First-principles data

Calculations on Ca3ReO6 (P21/c) with r²SCAN shifted to the HSE06 gap yield a refractive index n for 589 nm light polarised at 49° to the c axis of 0.75, a refractive index n_b at 589 nm of 0.90 and a refractive index at 589 nm in a direction 15° from the a axis of 1.27.
Calculations on Y4BiS2 (Cmcm, #63) with r²SCAN+rVV10 yield a colour parameter L* of 70, an a* coordinate in CIELAB color space of 3, a b* coordinate in CIELAB colour space of 10 and a C*_ab of 10.
Calculations on Ti4Co5Ga (P4/mmm, #123) with DFT (r2SCAN) yield a saturation magnetic polarisation J_s of 0.36 T and a P(E_F) of 69 %.
Calculations on MgRhGe (P4/nmm, #129) with DFT (r2SCAN) yield a colour parameter L* of 76, an a* coordinate in CIELAB color space of 0.00, a b* coordinate in CIELAB colour space of 2 and a C*_ab of 2.
With r²SCAN+rVV10, we obtain for In2CrTe4 (P-3m1, #164) a saturation magnetic polarisation J_s of 0.20 T and a P(E_F) of 67 %.
Calculations on Gd3IO8 (Cmcm, #63) with DFT (r2SCAN) yield an energy separation to the next valence band of the same spin of 0.00 eV.
With r²SCAN+U, we obtain for CrNpO4(OH)2 (P-1, #2) a saturation magnetic polarisation J_s of 0.33 T.
Calculations on CaMgPd6 (P4/mmm, #123) with DFT (r2SCAN) yield a reflectance at 450 nm of 52 %, a reflectance at 550 nm of 55 %, a reflectance at 633 nm of 54 % and a reflectance at 650 nm of 54 %.